Simulation summary

HSE06 hybrid DFT gives interstitial germanium (Ge_i) in Si-I (charge +1, spin 1/2, about C3v symmetry, nucleus: Si with 4 Si at 2.34 to 2.49 Å and 1 Ge at 2.46 Å, 2.46 Å from the atom with the most spin, mean of 3 alike) (remark: this charge is never the stable one; probably depends on the cell's size; the isotropic part lacks core polarization) an isotropic ²⁹Si hyperfine coupling a of -32.4 MHz and an axial ²⁹Si hyperfine coupling b (A∥ = a + 2b) of -2.61 MHz.